Simulation summary

CoSi in P2₁3, antisite Co on the Si sublattice (Co_Si) by DFT-r2SCAN → relaxation volume (216-site supercell) 2.5 Å³, distance from the defect atom to the nearest Co atom 2.35 Å, displacement of the Co defect atom from the center of its site 0.06 Å, Bader charge of the Co defect atom 0.23 e, local magnetic moment of the Co defect atom along the cell's 1.91 μB
the reaction Rh(EtCp)(chd)* → Rh(EtCp)* + chd* on Rh(211), chd: 1,3-cyclohexadiene by rev-vdW-DF2 (remark: DFT didn't follow the whole path) → Rh-C distance in the transition state (breaking bond) 2.62 Å, magnitude of the transition state's imaginary frequency (rigid slab) 115 cm-1, net Bader charge on the adsorbate in the transition state -0.17 e, zero-point correction to the forward barrier -0.05 eV
gas-phase dissociative electron attachment e⁻ + SiMe3(OMe) → SiMe3⁻ + OCH3 by r²SCAN-D4//ωB97X-D3(BJ) (remark: not checked against measurements) → thermochemical threshold energy at 0 K 4.02 eV
removal of one Cl from adsorbed cyclopentadienyltitanium trichloride by Al(CH₃)₂* to give CpTiCl2* and Al(CH₃)₂Cl* on Al-terminated Al₃Ti(110) by rev-vdW-DF2 (remark: further bonds break past the saddle) → Ti-Cl distance in the transition state (breaking bond) 3.05 Å, Cl-Al distance in the transition state (forming bond) 2.98 Å, magnitude of the transition state's imaginary frequency (rigid slab) 98 cm-1, net Bader charge on the adsorbate in the transition state -1.43 e, zero-point correction to the forward barrier 0.01 eV
ZrTi₂H₄ in Fd3̄m, structure optimized with r2SCAN by DFT-r2SCAN (remark: its Fermi surface is small, so slight doping could change this greatly) → ballistic conductance per area (across the (001) plane) 0.0296 ×10¹⁵ S/m², ballistic conductance per area (across the (110) plane) 0.0304 ×10¹⁵ S/m², ballistic conductance per area (across the (111) plane) 0.0301 ×10¹⁵ S/m²
a Si dangling bond (backed by two Si and one O) near the interface of Hf0.5Zr0.5O2/SiO2 on Si(001), 0.5 Å into the Si from interface 4, the lower (001) face of Si against SiO2, total charge 0, reaction: Si• + H2 → Si-H + H by RPBE (remark: one path at one site in one model; the released atom ends up bonded, not free; the same calculation in HSE06 missed its lab check) → forward barrier 1.14 eV, reverse barrier 1.26 eV, reaction energy (final less initial state) -0.12 eV
beta-Si3N4 in P63/m, In on Si's site, charge -3, In relaxed off the site, like an interstitial beside a vacancy, no free-carrier scattering, 1e20 defects/cm³, 300 K, relaxation-time approximation by HSE06 (partly with r²SCAN force constants) + T-matrix and Boltzmann transport (remark: the same calculation in r2SCAN missed its lab check on dopants that give free carriers; the defect's scattering is probably a little low; this method makes the pure crystal's conductivity far too high) → phonon frequency (below which 50% of the heat is carried) 3.6 THz, phonon mean free path (below which 50% of the heat is carried) 100 nm
BCl₂_ads on molybdenum (111) by rev-vdW-DF2 → net Bader charge on the adsorbate -0.79 e, work function change on adsorption (one adsorbate per 1.2 nm²) 0.08 eV, highest harmonic wavenumber of the adsorbate 641 cm-1
lone P atom on a substrate-free monolayer of hexagonal BN with one vacant N site, the relaxed defect's two sides differ, and one is called the upper, where it lands from above by r²SCAN+rVV10 → harmonic wavenumber of the guest with the sheet held still (highest mode) 470 cm-1, harmonic wavenumber of the guest with the sheet held still (2nd highest mode) 470 cm-1, harmonic wavenumber of the guest with the sheet held still (3rd highest mode) 363 cm-1
alpha-quartz SiO2 in P3221, interstitial F next to interstitial H, in its lowest form at each charge by DFT-r2SCAN (remark: the supercell may bias an open shell's anisotropy; not checked against measurements) → lowest principal value of the elastic dipole (positive if it expands the crystal) (charge +1, Fermi level at the valence band top) -2.7 eV, middle principal value of the elastic dipole (positive if it expands the crystal) (charge +1, Fermi level at the valence band top) -0.4 eV, highest principal value of the elastic dipole (positive if it expands the crystal) (charge +1, Fermi level at the valence band top) 10.5 eV
GaSb in F4̄3m, iron on a gallium site at an antiphase domain boundary lying on (110), net charge 0 e by HSE06 on r²SCAN geometries (remark: not checked against measurements; an electronic state is unsure) → segregation energy (on the site nearest the fault plane, negative if bound) 0.075 eV, segregation energy (on the lowest site near the fault, negative if bound) -0.080 eV
a free-standing (001) film of 8 cation layers cut from polar orthorhombic (Pca21) Hf0.5Zr0.5O2, polar axis c, Hf and Zr in alternate planes, in-plane lattice relaxed, with areas as cut, bare, faces named by its polarization as cut by r²SCAN+rVV10 (remark: not checked against measurements; the film left that phase as it relaxed, and what it became depends on the search) → mean bond length of O bound to 2 cations (at the polarization's negative face) 1.98 Å, mean Bader charge of O bound to 2 cations (at the polarization's negative face) -1.24 e, mean bond length of O bound to 4 cations (at the polarization's negative face) 2.22 Å, mean Bader charge of O bound to 4 cations (at the polarization's negative face) -1.37 e
isolated neutral Ge–In atom pair, lowest electronic state found, relative to the separated-atom limit by scalar-relativistic ωB97M-V (remark: not checked against measurements) → interaction energy (0.8 Å apart) 459.5 eV, interaction energy (0.9 Å apart) 285.7 eV, interaction energy (1 Å apart) 176.3 eV, interaction energy (1.1 Å apart) 109.7 eV, interaction energy (1.2 Å apart) 69.22 eV, interaction energy (1.3 Å apart) 44.32 eV
cleavage of the Zn–O bond of the Zn(OH)(H₂O)₂–OIn(OH)₂(H₂O) cluster by HF in aqueous solution (model of In, Ga, Zn or Sn oxide, e.g. IGZO or ITO), plus 3 explicit H2O, etchant conc. 1 M, route beginning with attachment of the incoming group to the metal by ωB97M-V/SMD//B3LYP-D4 (remark: this method missed its lab check; includes the metal's uptake of water; the metal may hold too few waters; forms with a further bridge, which can be much lower, were left out) → electronic energy of the reactant complex relative to the separated reactants -88.9 kJ/mol, electronic energy of the first transition state relative to the separated reactants (Zn-F forms) -85.3 kJ/mol, electronic energy of the intermediate relative to the separated reactants (with the bond whole and a new group other than water on the metal) -108.7 kJ/mol, electronic energy of the second transition state relative to the separated reactants (Zn-O breaks) -73.4 kJ/mol, electronic energy of the product complex relative to the separated reactants -87.5 kJ/mol
an isolated pair of neutral Cl and Sn atoms, lowest electronic state found, classical scattering by the repulsive part of the potential, Cl striking Sn at rest, by laboratory energy by scalar-relativistic r²SCAN (remark: not checked against measurements) → nuclear stopping cross section (at 130 eV) 199 eV Å², nuclear stopping cross section (at 390 eV) 355 eV Å², nuclear stopping cross section (at 1299 eV) 619 eV Å², nuclear stopping cross section (at 3896 eV) 901 eV Å²
vacuum-separated ZrO₂ (100) slab containing 6 cation planes and constructed from the non-centrosymmetric orthorhombic structure (space group Pca2_1), c as the polar axis, 1 O removed from each side per 26 Å² cell, 2 Cl added for every O removed by r²SCAN+rVV10 (remark: not checked against measurements) → spacing between cation layers 1 and 2 (counted from the surface, mean of both faces) 2.497 Å, spacing between cation layers 2 and 3 (counted from the surface, mean of both faces) 2.619 Å, spacing between cation layers 3 and 4 (counted from the surface, mean of both faces) 2.629 Å